With DFT-r2SCAN, we obtain for an O atom (bonded to 4 Zn; 2.79 Å from the defect) at interstitial H (charge -1; as H on metal; nearest metals Zn at 1.7 Å, Zn at 1.8 Å, Zn at 2.2 Å, Zn at 2.7 Å and Zn at 2.7 Å) in amorphous In-Zn oxide (In:Zn = 1:5) (remark: such values missed their lab check; a learned potential made the glass; usually not the lowest form at this charge) an electric quadrupole coupling constant C_Q of the O-17 nucleus of 1.43 MHz and a η (EFG) of 0.62.
With HSE06 on r2SCAN geometries, we obtain for an O atom (bonded to 4 In; 3.58 Å from the defect) at an O vacancy (charge +2; the missing O was bonded to 3 In; nearest metals In at 1.9 Å, In at 2.0 Å, In at 2.2 Å, In at 3.7 Å and In at 3.9 Å) in a-InZnO (In:Zn = 5:1) (remark: such values missed their lab check; a learned potential made the glass) an electric quadrupole coupling constant C_Q of the O-17 nucleus of -2.31 MHz.
Calculations on an O atom (bonded to 1 Ga and 2 Zn at 1.89 to 1.95 Å) in a-In–Ga–Zn–O with cation ratio In:Ga:Zn = 5:1:3 (pristine structure from quench run 6) with DFT-r2SCAN (remark: such values missed their lab check; a learned potential made the glass) yield an electric quadrupole coupling constant C_Q of the O-17 nucleus of 4.11 MHz and a η (EFG) of 0.30.
With DFT-r2SCAN, we obtain for an O atom (bonded to 1 Ga and 3 Zn; 3.36 Å from the defect) at interstitial H (charge +1; as a hydroxyl; nearest metals Zn at 2.4 Å, Zn at 2.5 Å, Zn at 2.5 Å, Zn at 2.7 Å and In at 3.2 Å) in amorphous In-Ga-Zn oxide (In:Ga:Zn = 1:1:4) (remark: such values missed their lab check; a learned potential made the glass) an electric quadrupole coupling constant C_Q of the O-17 nucleus of 3.90 MHz and a η (EFG) of 0.87.
Calculations on an O atom (bonded to 1 Ga and 2 Zn; 2.58 Å from the defect) at interstitial H (charge -1; as H on metal; nearest metals Zn at 1.6 Å, Zn at 2.0 Å, Zn at 3.2 Å, Ga at 3.2 Å and Zn at 3.5 Å) in a-GaZnO (Ga:Zn = 1:1) with DFT-r2SCAN (remark: such values missed their lab check; a learned potential made the glass; usually not the lowest form at this charge) yield an electric quadrupole coupling constant C_Q of the O-17 nucleus of 4.92 MHz and a η (EFG) of 0.38.
Calculations on an O atom (of a hydroxyl; neighbours Ga at 1.88 Å (which has 4 O), Zn at 2.02 Å (4 O); H at 0.980 Å; 0.98 Å from the defect) at interstitial H (charge +1; as a hydroxyl; nearest metals Ga at 2.4 Å, Zn at 2.4 Å, Ga at 2.6 Å, Ga at 3.1 Å and Ga at 3.3 Å) in a-GaZnO (Ga:Zn = 2:1) with HSE06 on r2SCAN geometries (remark: such values missed their lab check; a learned potential made the glass) yield an electric quadrupole coupling constant C_Q of the O-17 nucleus of -5.89 MHz and a η (EFG) of 0.89.
Calculations on an O atom (bonded to 3 In and 1 Ga at 2.02 to 2.28 Å) in a-InGaO (In:Ga = 2:1) (pristine structure from quench run 7) with HSE06 on r2SCAN geometries (remark: such values missed their lab check; a learned potential made the glass) yield an electric quadrupole coupling constant C_Q of the O-17 nucleus of 2.04 MHz.
With DFT-r2SCAN, we obtain for an O atom (bonded to 3 Ga; to 4 Ga without the defect; 3.81 Å from the defect) at an O vacancy holding two H (charge 0; as two H on metals; the missing O was bonded to 2 Ga and 1 Zn; nearest metals Ga at 1.8 Å, Ga at 2.4 Å, Zn at 2.6 Å, Ga at 3.0 Å and Ga at 3.6 Å) in amorphous In-Ga-Zn oxide (In:Ga:Zn = 1:4:1) (remark: such values missed their lab check; a learned potential made the glass; includes a lasting rearrangement of the glass) an electric quadrupole coupling constant C_Q of the O-17 nucleus of 5.32 MHz and a η (EFG) of 0.21.
With HSE06 on r2SCAN geometries, we obtain for an O atom (bonded to 3 In; 3.06 Å from the defect) at interstitial H (charge -1; as a hydroxyl; nearest metals Ga at 2.3 Å, In at 2.6 Å, In at 2.8 Å, Ga at 3.0 Å and In at 3.3 Å) in a-InGaO (In:Ga = 3:1) (remark: such values missed their lab check; a learned potential made the glass; the structure isn't a minimum in HSE06; it may ionize in a larger cell; metals trap two of the electrons, and in HSE06 such forms are almost never as stable as charge +1; includes a lasting rearrangement of the glass) an electric quadrupole coupling constant C_Q of the O-17 nucleus of 3.74 MHz.
With DFT-r2SCAN, we obtain for an O atom (neighbours Ga at 1.90 Å (which has 5 O), In at 2.12 Å (5 O), In at 2.14 Å (5 O); 2.47 Å from the defect) at interstitial H (charge -1; as H on metal; nearest metals Ga at 1.6 Å, In at 2.1 Å, Ga at 2.8 Å, Ga at 2.8 Å and Ga at 2.8 Å) in amorphous In-Ga oxide (In:Ga = 1:2) (remark: such values missed their lab check; a learned potential made the glass; usually not the lowest form at this charge) an electric quadrupole coupling constant C_Q of the O-17 nucleus of 3.17 MHz and a η (EFG) of 0.20.
With HSE06 on r2SCAN geometries, we obtain for an O atom (bonded to 1 Ga and 2 Zn; 3.70 Å from the defect) at an O vacancy (charge +2; the missing O was bonded to 1 Ga and 3 Zn; nearest metals Ga at 2.1 Å, Zn at 2.4 Å, Zn at 2.4 Å, Zn at 2.6 Å and Zn at 3.3 Å) in a-GaZnO (Ga:Zn = 1:2) (remark: such values missed their lab check; a learned potential made the glass; includes a lasting rearrangement of the glass) an electric quadrupole coupling constant C_Q of the O-17 nucleus of 5.13 MHz.
With DFT-r2SCAN, we obtain for an O atom (bonded to 2 In and 2 Ga; 3.33 Å from the defect) at an O vacancy (charge +2; the missing O was bonded to 1 In, 2 Ga and 1 Zn; nearest metals In at 2.3 Å, Zn at 2.4 Å, Ga at 2.6 Å, Ga at 2.7 Å and Ga at 3.1 Å) in a-In–Ga–Zn–O with cation ratio In:Ga:Zn = 3:2:1 (remark: such values missed their lab check; a learned potential made the glass; the sign means little, as η is near 1) an electric quadrupole coupling constant C_Q of the O-17 nucleus of 3.69 MHz and a η (EFG) of 0.92.